First-principles data

formula & system & theory & remark & result \\
\hline
hydroxylated α-Al2O3(0001), with 15.3 bridging OH per nm² & reaction O-H* + Ti(OMe)4 → O-Ti(OMe)3* + MeOH (first ligand exchange), 1.37 nm² cell & r2SCAN+rVV10 & charges from the smooth valence density & Bader charge of the reacting H atom at the transition state 0.65 e; Bader charge of the reacting Ti atom at the transition state 2.28 e \\
wurtzite-phase ZnO(10-10) carrying 3.0 terminal OH/nm², 3.0 bridging OH/nm² and 3.0 H$_{2}$O/nm² & reaction O-H* + WF6 → O-WF5* + HF (first ligand exchange), 1.34 nm² cell & r2SCAN+rVV10 & other bonds change too & Bader charge of the reacting H atom at the transition state 0.72 e; Bader charge of the reacting W atom at the transition state 3.39 e; Bader charge of the reacting F atom at the transition state -0.77 e \\